formula, space group, method, remark, formation energy per atom [eV atom⁻¹]
ordered Ba₂Mg₀.₅Zn₀.₅, P4/mmm, r2SCAN, -, -0.09
ordered Hg₀.₂₅Zn₀.₇₅Se₀.₇₅Te₀.₂₅, P3m1, LDA, -, -0.45
BAl₂N₃, Cmc2₁, RPA@r²SCAN, -, -1.33
AgLaY, Cmcm, rev-vdW-DF2, doubtful: it includes the strain energy of another functional's geometry, -0.19
MoRb₂Cl₄Br₂, I4/mmm, HSE06, -, -1.50
Cu2Ni3Sn2, R-3m, r²SCAN+rVV10, -, -0.04
hafnium niobium platinum selenide HfNbPtSe₆, P3m1, mBEEF, doubtful: it includes the strain energy of another functional's geometry, -0.83
Li3Ta2NbO9, Cmmm, PBEsol, -, -2.57
potassium tantalum telluride K₃TaTe₄, I-43m, LDA, -, -0.73
Rb2CrF4, I4/mmm, r2SCAN, -, -2.88
LaSi₃Ge₂, Imm2, SOGGA11, -, -0.28
ordered InP₀.₆As₀.₄, I-4m2, PET-OMat-S (machine-learned potential), -, -0.23
Y-Zn-Al compound Y₄ZnAl₃, P4/mmm, mBEEF, doubtful: it includes the strain energy of another functional's geometry, -0.45
barium cadmium arsenide Ba₂CdAs₂, Cmc2₁, HSE06, -, -1.11
MoSTe, P-6m2, LDA, doubtful: it includes the strain energy of another functional's geometry, -0.58
hafnium rhenium boride HfReB₂, Amm2, r2SCAN, -, -0.60
La-Hf compound LaHf₃, P-6m2, r2SCAN, -, 0.15
AlPS₄, P222, PBEsol+D3, doubtful: it includes the strain energy of another functional's geometry, -0.63
CaGa3, Pm-3m, PBEsol, -, -0.33
strontium bismuth tantalum oxide Sr₂BiTaO₆, R-3, r2SCAN, -, -2.75
GaBNSb, Pmc21, HSE06, -, 0.03
vanadium zinc indium nitride V₄ZnInN₂, P-6m2, HSE06, -, -0.66
BiTlNa₂I₄Br₂, P1, r²SCAN+SOC, -, -1.11
calcium indium selenide CaIn₂Se₄, I422, r²SCAN+D3(BJ), -, -1.09
Al-La-Ag-In compound AlLaAgIn, F-43m, LDA, -, -0.29
ordered In₀.₅Al₀.₅As₀.₇₅P₀.₂₅, R3m, MS1, -, -0.41
CdHgZn2Te4, R3m, PBEsol, -, -0.31
Lu₂LiO₃H, Immm, r2SCAN, -, -2.77
beryllium cadmium zinc sulfide BeCdZn₂S₄, I-42m, HSE06, -, -0.96
ordered Ta₀.₅Nb₀.₅TiC, P3m1, r2SCAN, -, -0.70
francium nickel hydride FrNiH, Cmcm, BEEF-vdW, -, 0.12
V3Cu2, I4/mmm, SevenNet-l3i5 (machine-learned potential), doubtful: it relaxed to a cell whose proportions differ from the given one's by over 8%, 0.04